crystal & space group & case & functional & result \\
\hline
Mo$_4$Se$_7$Te & Pm & +3% biaxial strain in the (001) plane & LDA & directional harmonic mean hole mass ⟨1/m$_h$*⟩⁻¹ 0.793 m_0 \\
InNa$_7$O$_4$ & Cmmm & - & SevenNet-l3i5 (machine-learned potential) & atomic volume 17.5 Å³ per atom \\